Relaxed structures from a DFT study of CHF2 adsorbed on Rh(100)

They can include metastable forms and reference structures, such as a clean host or a free molecule. Learned potentials proposed many of the starting structures, and made any amorphous part.

A slab (CF2HRh80), relaxed in rev-vdW-DF2 with the first 48 atoms held:
84
Lattice="10.7803 0 0 0 10.7803 0 0 0 22.5" pbc="T T F"
Rh 0 0 6
Rh 2.695 0 6
Rh 5.39 0 6
Rh 8.085 0 6
Rh 0 2.695 6
Rh 2.695 2.695 6
Rh 5.39 2.695 6
Rh 8.085 2.695 6
Rh 0 5.39 6
Rh 2.695 5.39 6
Rh 5.39 5.39 6
Rh 8.085 5.39 6
Rh 0 8.085 6
Rh 2.695 8.085 6
Rh 5.39 8.085 6
Rh 8.085 8.085 6
Rh 1.347 1.347 7.906
Rh 4.043 1.347 7.906
Rh 6.738 1.347 7.906
Rh 9.433 1.347 7.906
Rh 1.347 4.043 7.906
Rh 4.043 4.043 7.906
Rh 6.738 4.043 7.906
Rh 9.433 4.043 7.906
Rh 1.347 6.738 7.906
Rh 4.043 6.738 7.906
Rh 6.738 6.738 7.906
Rh 9.433 6.738 7.906
Rh 1.347 9.433 7.906
Rh 4.043 9.433 7.906
Rh 6.738 9.433 7.906
Rh 9.433 9.433 7.906
Rh 0 0 9.811
Rh 2.695 0 9.811
Rh 5.39 0 9.811
Rh 8.085 0 9.811
Rh 0 2.695 9.811
Rh 2.695 2.695 9.811
Rh 5.39 2.695 9.811
Rh 8.085 2.695 9.811
Rh 0 5.39 9.811
Rh 2.695 5.39 9.811
Rh 5.39 5.39 9.811
Rh 8.085 5.39 9.811
Rh 0 8.085 9.811
Rh 2.695 8.085 9.811
Rh 5.39 8.085 9.811
Rh 8.085 8.085 9.811
Rh 1.351 1.344 11.736
Rh 4.04 1.345 11.736
Rh 9.431 1.349 11.728
Rh 6.736 1.35 11.729
Rh 1.347 4.044 11.732
Rh 4.042 4.045 11.733
Rh 6.737 4.043 11.73
Rh 9.43 4.044 11.73
Rh 1.345 6.737 11.739
Rh 4.041 6.739 11.737
Rh 6.736 6.738 11.733
Rh 9.435 6.741 11.736
Rh 1.347 9.434 11.742
Rh 4.043 9.436 11.739
Rh 6.737 9.433 11.732
Rh 9.436 9.429 11.736
Rh 2.695 0.013 13.568
Rh 5.4 0.004 13.553
Rh 8.085 0 13.554
Rh 10.77 0.01 13.551
Rh 0 2.696 13.554
Rh 2.694 2.704 13.554
Rh 5.388 2.697 13.556
Rh 8.085 2.696 13.556
Rh 2.696 5.394 13.553
Rh 5.39 5.39 13.554
Rh 8.083 5.392 13.556
Rh 10.777 5.381 13.553
Rh 2.686 8.094 13.647
Rh 5.387 8.085 13.553
Rh 8.076 8.086 13.554
Rh 10.767 8.085 13.569
C 2.505 8.276 15.661
F 1.216 8.005 16.101
F 2.781 9.562 16.103
H 3.187 7.59 16.191

A slab (CF2HRh80), relaxed in rev-vdW-DF2 with the first 48 atoms held:
84
Lattice="10.7803 0 0 0 10.7803 0 0 0 22.5" pbc="T T F"
Rh 0 0 6
Rh 2.695 0 6
Rh 5.39 0 6
Rh 8.085 0 6
Rh 0 2.695 6
Rh 2.695 2.695 6
Rh 5.39 2.695 6
Rh 8.085 2.695 6
Rh 0 5.39 6
Rh 2.695 5.39 6
Rh 5.39 5.39 6
Rh 8.085 5.39 6
Rh 0 8.085 6
Rh 2.695 8.085 6
Rh 5.39 8.085 6
Rh 8.085 8.085 6
Rh 1.347 1.347 7.906
Rh 4.043 1.347 7.906
Rh 6.738 1.347 7.906
Rh 9.433 1.347 7.906
Rh 1.347 4.043 7.906
Rh 4.043 4.043 7.906
Rh 6.738 4.043 7.906
Rh 9.433 4.043 7.906
Rh 1.347 6.738 7.906
Rh 4.043 6.738 7.906
Rh 6.738 6.738 7.906
Rh 9.433 6.738 7.906
Rh 1.347 9.433 7.906
Rh 4.043 9.433 7.906
Rh 6.738 9.433 7.906
Rh 9.433 9.433 7.906
Rh 0 0 9.811
Rh 2.695 0 9.811
Rh 5.39 0 9.811
Rh 8.085 0 9.811
Rh 0 2.695 9.811
Rh 2.695 2.695 9.811
Rh 5.39 2.695 9.811
Rh 8.085 2.695 9.811
Rh 0 5.39 9.811
Rh 2.695 5.39 9.811
Rh 5.39 5.39 9.811
Rh 8.085 5.39 9.811
Rh 0 8.085 9.811
Rh 2.695 8.085 9.811
Rh 5.39 8.085 9.811
Rh 8.085 8.085 9.811
Rh 6.739 1.346 11.728
Rh 9.434 1.345 11.729
Rh 1.351 1.35 11.736
Rh 4.039 1.351 11.736
Rh 1.347 4.04 11.739
Rh 4.044 4.042 11.742
Rh 6.734 4.046 11.736
Rh 9.434 4.042 11.732
Rh 1.349 6.736 11.737
Rh 4.045 6.738 11.739
Rh 6.735 6.734 11.736
Rh 9.435 6.737 11.733
Rh 1.348 9.431 11.733
Rh 4.043 9.432 11.732
Rh 6.74 9.431 11.729
Rh 9.433 9.433 11.73
Rh 5.39 -0.001 13.554
Rh 8.086 -0.001 13.556
Rh 2.695 2.682 13.569
Rh 5.4 2.685 13.551
Rh 8.086 2.695 13.554
Rh 10.77 2.692 13.553
Rh 0.004 5.391 13.553
Rh 2.704 5.381 13.646
Rh 5.403 5.391 13.569
Rh 8.094 5.389 13.554
Rh 0 8.085 13.554
Rh 2.694 8.082 13.553
Rh 5.394 8.095 13.553
Rh 8.087 8.084 13.556
Rh 0.002 10.779 13.556
Rh 2.696 10.771 13.554
C 2.891 5.191 15.658
F 2.618 3.901 16.095
F 4.181 5.463 16.097
H 2.208 5.872 16.194

A slab (CF2HRh80), relaxed in rev-vdW-DF2 with the first 48 atoms held:
84
Lattice="10.7803 0 0 0 10.7803 0 0 0 22.5" pbc="T T F"
Rh 0 0 6
Rh 2.695 0 6
Rh 5.39 0 6
Rh 8.085 0 6
Rh 0 2.695 6
Rh 2.695 2.695 6
Rh 5.39 2.695 6
Rh 8.085 2.695 6
Rh 0 5.39 6
Rh 2.695 5.39 6
Rh 5.39 5.39 6
Rh 8.085 5.39 6
Rh 0 8.085 6
Rh 2.695 8.085 6
Rh 5.39 8.085 6
Rh 8.085 8.085 6
Rh 1.347 1.347 7.906
Rh 4.043 1.347 7.906
Rh 6.738 1.347 7.906
Rh 9.433 1.347 7.906
Rh 1.347 4.043 7.906
Rh 4.043 4.043 7.906
Rh 6.738 4.043 7.906
Rh 9.433 4.043 7.906
Rh 1.347 6.738 7.906
Rh 4.043 6.738 7.906
Rh 6.738 6.738 7.906
Rh 9.433 6.738 7.906
Rh 1.347 9.433 7.906
Rh 4.043 9.433 7.906
Rh 6.738 9.433 7.906
Rh 9.433 9.433 7.906
Rh 0 0 9.811
Rh 2.695 0 9.811
Rh 5.39 0 9.811
Rh 8.085 0 9.811
Rh 0 2.695 9.811
Rh 2.695 2.695 9.811
Rh 5.39 2.695 9.811
Rh 8.085 2.695 9.811
Rh 0 5.39 9.811
Rh 2.695 5.39 9.811
Rh 5.39 5.39 9.811
Rh 8.085 5.39 9.811
Rh 0 8.085 9.811
Rh 2.695 8.085 9.811
Rh 5.39 8.085 9.811
Rh 8.085 8.085 9.811
Rh 1.347 1.349 11.743
Rh 6.737 1.348 11.732
Rh 9.436 1.344 11.736
Rh 4.043 1.35 11.739
Rh 1.351 4.039 11.736
Rh 4.04 4.04 11.736
Rh 6.736 4.045 11.729
Rh 9.431 4.044 11.728
Rh 1.347 6.739 11.732
Rh 4.042 6.74 11.733
Rh 6.737 6.738 11.73
Rh 9.43 6.739 11.729
Rh 1.345 9.432 11.739
Rh 4.041 9.434 11.737
Rh 6.736 9.433 11.733
Rh 9.435 9.436 11.737
Rh 2.687 0.009 13.646
Rh 5.387 -0.001 13.553
Rh 8.077 0.001 13.554
Rh 10.767 0 13.569
Rh 2.695 2.708 13.569
Rh 5.399 2.699 13.553
Rh 8.085 2.695 13.554
Rh 10.771 2.705 13.551
Rh 0 5.391 13.554
Rh 2.694 5.399 13.554
Rh 5.388 5.392 13.556
Rh 8.085 5.391 13.556
Rh 2.696 8.089 13.553
Rh 5.39 8.085 13.554
Rh 8.084 8.087 13.556
Rh 10.777 8.075 13.553
C 2.506 0.191 15.659
F 2.796 1.474 16.103
F 1.214 10.713 16.099
H 3.181 10.277 16.189

A slab (CF2HRh80), relaxed in rev-vdW-DF2 with the first 48 atoms held:
84
Lattice="10.7803 0 0 0 10.7803 0 0 0 22.5" pbc="T T F"
Rh 0 0 6
Rh 2.695 0 6
Rh 5.39 0 6
Rh 8.085 0 6
Rh 0 2.695 6
Rh 2.695 2.695 6
Rh 5.39 2.695 6
Rh 8.085 2.695 6
Rh 0 5.39 6
Rh 2.695 5.39 6
Rh 5.39 5.39 6
Rh 8.085 5.39 6
Rh 0 8.085 6
Rh 2.695 8.085 6
Rh 5.39 8.085 6
Rh 8.085 8.085 6
Rh 1.347 1.347 7.906
Rh 4.043 1.347 7.906
Rh 6.738 1.347 7.906
Rh 9.433 1.347 7.906
Rh 1.347 4.043 7.906
Rh 4.043 4.043 7.906
Rh 6.738 4.043 7.906
Rh 9.433 4.043 7.906
Rh 1.347 6.738 7.906
Rh 4.043 6.738 7.906
Rh 6.738 6.738 7.906
Rh 9.433 6.738 7.906
Rh 1.347 9.433 7.906
Rh 4.043 9.433 7.906
Rh 6.738 9.433 7.906
Rh 9.433 9.433 7.906
Rh 0 0 9.811
Rh 2.695 0 9.811
Rh 5.39 0 9.811
Rh 8.085 0 9.811
Rh 0 2.695 9.811
Rh 2.695 2.695 9.811
Rh 5.39 2.695 9.811
Rh 8.085 2.695 9.811
Rh 0 5.39 9.811
Rh 2.695 5.39 9.811
Rh 5.39 5.39 9.811
Rh 8.085 5.39 9.811
Rh 0 8.085 9.811
Rh 2.695 8.085 9.811
Rh 5.39 8.085 9.811
Rh 8.085 8.085 9.811
Rh 1.351 1.344 11.735
Rh 4.04 1.346 11.736
Rh 9.431 1.349 11.728
Rh 6.736 1.35 11.73
Rh 1.347 4.043 11.732
Rh 4.042 4.045 11.733
Rh 6.737 4.043 11.73
Rh 9.43 4.044 11.729
Rh 1.345 6.737 11.739
Rh 4.041 6.739 11.737
Rh 6.736 6.738 11.733
Rh 9.436 6.741 11.737
Rh 1.346 9.434 11.743
Rh 4.043 9.435 11.739
Rh 6.737 9.433 11.732
Rh 9.436 9.429 11.736
Rh 2.694 0.013 13.567
Rh 5.399 0.004 13.553
Rh 8.085 0 13.554
Rh 10.771 0.01 13.551
Rh 0 2.696 13.554
Rh 2.694 2.703 13.554
Rh 5.388 2.697 13.556
Rh 8.085 2.696 13.556
Rh 2.696 5.393 13.553
Rh 5.39 5.39 13.554
Rh 8.084 5.392 13.556
Rh 10.777 5.38 13.553
Rh 2.687 8.094 13.647
Rh 5.386 8.084 13.554
Rh 8.076 8.086 13.555
Rh 10.767 8.084 13.57
C 2.501 8.268 15.661
F 1.194 8.06 16.088
F 2.839 9.533 16.117
H 3.141 7.542 16.189
